DFT results

TlCu4Au3O12 [Im-3], (100) surface by r²SCAN -> surface energy 1.60 J/m2
Zr4W3Re5 [R-3m], (10-14) surface by r²SCAN -> surface energy 3.16 J/m2
iron(III) antimonate(11-1) surface [P2/c] by r²SCAN -> surface energy 0.94 J/m2
ordered BeGe0.4Si0.6N2(210) surface [Pna2_1] by r²SCAN (remark: may be polar) -> surface energy 2.39 J/m2
AlMoO4Zn(110) surface [P-4m2] by r²SCAN -> surface energy 1.67 J/m2
C3La2Ta2(101) surface [C2/m] by r²SCAN -> surface energy 1.57 J/m2
Li2MgNi(100) surface [F-43m], no spin by r²SCAN -> surface energy 0.86 J/m2
HNa7O4(0001) surface [R3m] by r²SCAN (remark: may be polar) -> surface energy 0.46 J/m2
BaPt2Au3 [P6/mmm], (21-31) surface by r²SCAN -> surface energy 1.05 J/m2
Fe3Ni(010) surface [Cmmm] by r²SCAN -> surface energy 2.40 J/m2
IrOsSbTeS2 [Pca21], (010) surface by r2SCAN+rVV10 -> surface energy 1.26 J/m2
Tl2Ge2O7 [Fd-3m], (331) surface by r²SCAN (remark: may be polar) -> surface energy 1.23 J/m2
Al2LaO12Sr3Ta2(110) surface [P-4m2] by r²SCAN -> surface energy 1.32 J/m2
CuMg5O6 [C2/m], (131) surface by r²SCAN -> surface energy 1.04 J/m2
Pr3Tm2Ru2 [C2/c], (100) surface by r²SCAN -> surface energy 1.00 J/m2
MgZnAlO2(BO3) [P2/m], (010) surface by r²SCAN -> surface energy 1.25 J/m2
Cd2MgP2(01-11) surface [P-3m1] by r2SCAN+rVV10 -> surface energy 0.66 J/m2
potassium niobium oxide(210) surface [P4mm] by r²SCAN -> surface energy 0.89 J/m2
Ca8Sn2Te9 [R-3m], (0001) surface by r²SCAN -> surface energy 0.12 J/m2
Ga2TiO5 [P21/c], (10-4) surface by r²SCAN -> surface energy 0.98 J/m2
α-indium(I) chloride(211) surface [P2_13] by r2SCAN+rVV10 -> surface energy 0.26 J/m2
Ba9O2Pd6(0001) surface [R-3] by GGA-PBEsol -> surface energy 0.47 J/m2
BaYCuTe3 [Cmcm], (011) surface by r²SCAN -> surface energy 0.37 J/m2
Ba4InO12Ta2Tl(0001) surface [R-3] by r²SCAN -> surface energy 1.28 J/m2
MoNNi2Ta3(331) surface [Fd-3m], no spin by r²SCAN -> surface energy 3.08 J/m2
C2Hg2Zr3(0001) surface [R-3m] by r²SCAN -> surface energy 0.96 J/m2
BiW2S4Cl3 [P312], (10-12) surface by r²SCAN (remark: may be polar) -> surface energy 0.50 J/m2
SnTe3(001) surface [P2_1] by r²SCAN -> surface energy 0.10 J/m2
gallium sesquisulfide(512) surface [C2/m] by r²SCAN (remark: perhaps lowered by a distortion) -> surface energy 0.35 J/m2
BaO7Sn2Sr2(110) surface [P4_2/mnm] by r²SCAN -> surface energy 1.11 J/m2
AlOs2Ta(111) surface [Fm-3m] by r²SCAN -> surface energy 3.75 J/m2
AgCs2Te4V(001) surface [Fddd] by r2SCAN+rVV10 -> surface energy 0.18 J/m2